Computed values

Task: estimate the v2-sregTM result for BaNi [P63/mmc, no. 194] (remark: doubtful).
Answer: ⟨vF⟩ 2.354 10⁵ m/s

Task: estimate the rSCAN result for HfAu [P4/nmm, no. 129] (remark: doubtful).
Answer: ⟨vF⟩ 4.910 10⁵ m/s